First-principles data

## amorphous SiO2 surface at a coverage of 4.1 OH per nm², C atom (in a molecule with no bond to the surface; bonded to 3 H and Si; one of 2 alike) of intact adsorbed SiMe2Cl2, adsorption density 0.69 nm⁻²
r2SCAN ΔSCF on r2SCAN+rVV10 geometries results
remark: its lab check passed, but had no case like this; one small patch, and a learned potential made the glass; the surface is metastable, as it has a lower form
C 1s core-level binding energy (CLBE, from the surface's pre-adsorption vacuum level, aligned to one measured peak): 289.93 eV